Simulation summary

According to HSE06, the point defect Co(Zn) in B4 zinc oxide (global-minimum configuration found for each charge state) (remark: not checked against measurements) has a hydrostatic strain-induced shift in formation energy for charge state q = +1 at ΔV/V = -1.5%, with E_F at the valence band maximum of 12 meV, a hydrostatic strain-induced shift in formation energy for charge state q = +1 at ΔV/V = +1.5%, with E_F at the valence band maximum of -12 meV, a ΔE_form (-2% biaxial strain, (001) plane, q = +1, E_F at VBM) of 47 meV, a ΔE_form (+2% biaxial strain, (001) plane, q = +1, E_F at VBM) of -55 meV, an E_form(ε = -1%) − E_form(ε = 0), uniaxial σ ∥ [100], q = +1, E_F = E_V, lowest-energy orientation of 18 meV and an E_form(ε = +1%) − E_form(ε = 0), uniaxial σ ∥ [100], q = +1, E_F = E_V, lowest-energy orientation of 6 meV.